When Fe3CoAs4 [P21/m] is calculated with r2SCAN, the net spin moment is 0.00 μB per atom.